DFT results

CaMg3 in Pm-3m, #221, same cell size and shape as Mg3Y by HSE06 -> electronic DOS in a window of about ±0.2 eV centered on the Fermi energy 0.487 states/eV per atom
BGa2InPSb3 in Cm, #8 by PET-OMAD-S (machine-learned potential) -> heat of formation 0.09 eV/atom
InS3Sb in C2/m, #12, -1% (100) biaxial strain by HSE06+D3(BJ) -> calculated min. direct gap 1.996 eV, E_strain 1.766 meV/atom, average of the two in-plane principal stresses (tension taken as positive) -1.242 GPa
ordered Sc0.5Al0.5N in P4/mmm, #123, pressure: 1.5 GPa by sX-LDA -> calculated electronic band gap 1.57 eV
AlMo3TaZr3 in R3, #146 by r2SCAN (remark: doubtful) -> electrical resistivity at 300 K 156.0 micro-ohm cm
PtGe2 in Fm-3m by r2SCAN (remark: doubtful) -> electronic DOS in a window of about ±0.4 eV centered on the Fermi energy 0.348 states/eV per atom
ordered In0.25Ga0.75As0.5Sb0.25P0.25 in Pm, #6 by PBEsol -> softest optical mode frequency at q = 0 (negative if unstable) 38.15 cm⁻¹
AsB5N2P2 in I-4m2, #119 by r2SCAN+rVV10 -> mh* (harmonic average over directions) 0.275 m_0
GaSi2Y2 in Immm, #71 by optB88-vdW -> heat of formation -0.70 eV/atom
KNa5H4F2 in Cmmm by HSE06 (remark: doubtful: it includes the strain energy of another functional's geometry) -> heat of formation -1.05 eV/atom
ordered TlGaS1.5Te0.5 in P3m1, #156, pressure: 1.5 GPa by HSE06+D3(BJ) -> calculated min. direct gap 0.727 eV
Nb3W4 in R3m, #160 by SOGGA11 -> cell volume per atom 16.7 A^3/atom
ordered ZrTa0.5Nb0.5Ge in Immm, #71 by mBEEF -> cell volume per atom 18.2 A^3/atom
GeSiC2 in R3m, -1% uniaxial strain along [0001] by r2SCAN -> E_strain 1.789 meV/atom, σ (uniaxial, tension positive) -4.874 GPa
Cs2GeCl2Br2 in I4/mmm by LDA -> softest optical mode frequency at q = 0 (negative if unstable) 39.27 cm⁻¹
Ag2In2Sb in P-3m1 by PBEsol (remark: without LO-TO splitting) -> highest-frequency Γ mode without LO–TO splitting 127 cm⁻¹
Cd2Zn3S4Se in I-4m2 by PBEsol -> cell volume per atom 21.9 A^3/atom
Mg5Te6Zn in P-31m, #162 by PBEsol -> cell volume per atom 25.3 A^3/atom
RuSiY in P-6m2, #187 by PET-OMAD-S (machine-learned potential) -> softest optical mode frequency at q = 0 (negative if unstable) 117.1 cm⁻¹
MoSi2C3 in I-4m2 by PBEsol -> heat of formation 0.22 eV/atom
In7P6As in R3m by HSE06 -> calculated min. direct gap 1.068 eV
BaF6LiZn in P312, #149 by HSE06 (remark: without LO-TO splitting) -> highest-frequency Γ mode without LO–TO splitting 441 cm⁻¹
ordered In0.6Al0.4As0.6P0.4 in R3m, #160 by TASK -> mh* (harmonic average over directions) 0.239 m_0
CuIrPdTi in F-43m, #216 by PET-OMAD-S (machine-learned potential) (remark: without LO-TO splitting) -> highest-frequency Γ mode without LO–TO splitting 235 cm⁻¹
BiFeTe in P2_1/c, #14 by HSE06 -> ρ 10.19 g/cm3, nearest-neighbor distance averaged over all atoms 2.550 angstrom, a-axis length 6.608 angstrom, b 6.495 angstrom, c-axis lattice parameter 6.601 angstrom, β (conventional cell) 115.5 deg
SnGeIn2S5 in R3m by LDA -> electronic DOS in a window of about ±0.2 eV centered on the Fermi energy 0.215 states/eV per atom
GePdS4 in P2/m, #10, pressure: 8 GPa by vdW-DF-C09 -> cell volume per atom 16.7 A^3/atom
AgPtSbZn in F-43m, #216 by HISS+SOC -> cell volume per atom 17.8 A^3/atom
AgInSn in Amm2, #38 by PET-OMat-S (machine-learned potential) (remark: doubtful: it relaxed to a cell whose proportions differ from the given one's by over 8%; without LO-TO splitting) -> highest-frequency Γ mode without LO–TO splitting 120 cm⁻¹
InRu3Zr2 in P4/mmm, #123 by PBEsol -> softest optical mode frequency at q = 0 (negative if unstable) 91.38 cm⁻¹, 300 K lattice-scattering resistivity in the basal plane 9.094 micro-ohm cm, 300 K lattice-scattering resistivity along c 9.019 micro-ohm cm, electron-phonon coupling constant λ 0.230, electron MFP at room temperature 18.63 nm
Au3NbTa in Cmcm, #63 by HSE06 -> cell volume per atom 17.3 A^3/atom
O4Rb3V in I-42m, #121 by r2SCAN -> softest optical mode frequency at q = 0 (negative if unstable) 15.41 cm⁻¹, average high-frequency dielectric constant 2.555, isotropically averaged refractive index n(λ → ∞) 1.598, birefringence n∥ − n⊥ relative to the optic axis 0.000